DFT results

r2SCAN+SOC run on Al₂Rh₄FeIn in P4/mmm, No. 123 (remark: not the ground state) finished: electronic DOS in a window of about ±0.2 eV centered on the Fermi energy = 0.452 states/eV per atom, maximum local spin moment = 3.426 Bohr magnetons, maximum absolute local orbital moment = 0.046 Bohr magnetons
DFT-PBEsol run on MnMg₆As₂ in P6̄2m, No. 189, [0001] axis strained by +1.5%, remaining dimensions unchanged finished: electronic DOS in a window of about ±0.2 eV centered on the Fermi energy = 0.596 states/eV per atom, spin polarisation in the vicinity of the Fermi level = -50.32 %, maximum local spin moment = 3.429 Bohr magnetons, E_MCA (positive: easy axis, negative: easy plane) = -0.003 meV atom⁻¹, magnetocrystalline anisotropy energy density (positive for an easy axis) = -0.026 MJ/m³, orbital moment m_orb of the most strongly magnetic element = 0.031 Bohr magnetons
DFT (LDA) run on Ga₂GeN in P6₃/mmc, No. 194, pressure: 9 GPa finished: electronic DOS in a window of about ±0.2 eV centered on the Fermi energy = 0.327 states/eV per atom
DFT-HSE06 run on cubic perovskite SrFeO3 in Pm-3m finished: electronic DOS in a window of about ±0.2 eV centered on the Fermi energy = 0.067 states/eV per atom, spin polarisation in the vicinity of the Fermi level = 100 %, maximum local spin moment = 3.684 Bohr magnetons [observed: ordered moment 2.7 μB (cubic perovskite, for Fe, spiral order, near-stoichiometric oxygen)]
vdW-DF run on CoIrHfSc in F4̄3m, No. 216, +2% biaxial (110) strain at constant perpendicular cell length finished: electronic DOS in a window of about ±0.2 eV centered on the Fermi energy = 0.579 states/eV per atom, average v_F = 3.678 10⁵ m/s, spin polarisation in the vicinity of the Fermi level = 16.69 %, maximum local spin moment = 0.953 Bohr magnetons
DFT (LDA) run on hcp tantalum finished: electronic DOS in a window of about ±0.2 eV centered on the Fermi energy = 1.239 states/eV per atom
DFT-r2SCAN run on NiPt₆FeMn in Fmm2, No. 42 finished: electronic DOS in a window of about ±0.2 eV centered on the Fermi energy = 0.555 states/eV per atom, spin polarisation in the vicinity of the Fermi level = -11.85 %, maximum local spin moment = 3.954 Bohr magnetons
DFT-HSE06 run on Co3Ni2 in P4/mmm finished: electronic DOS in a window of about ±0.2 eV centered on the Fermi energy = 0.405 states/eV per atom, spin polarisation in the vicinity of the Fermi level = -49.95 %, maximum local spin moment = 2.119 Bohr magnetons
DFT-r2SCAN run on NbZr₂B₆ in R3̄m, No. 166 finished: electronic DOS in a window of about ±0.2 eV centered on the Fermi energy = 0.198 states/eV per atom
TM run on tin ditelluride in R3̄m, No. 166 finished: electronic DOS in a window of about ±0.2 eV centered on the Fermi energy = 0.591 states/eV per atom, average v_F = 4.861 10⁵ m/s
LDA (VWN) run on Bi₂UY in P4/mmm, No. 123 finished: electronic DOS in a window of about ±0.2 eV centered on the Fermi energy = 2.614 states/eV per atom, average v_F = 0.826 10⁵ m/s, spin polarisation in the vicinity of the Fermi level = 90.01 %, maximum local spin moment = 2.340 Bohr magnetons
DFT-PBEsol run on gamma′-Co₃Al, parallel spins finished: electronic DOS in a window of about ±0.2 eV centered on the Fermi energy = 1.602 states/eV per atom, average v_F = 1.568 10⁵ m/s, spin polarisation in the vicinity of the Fermi level = -75.69 %, maximum local spin moment = 1.285 Bohr magnetons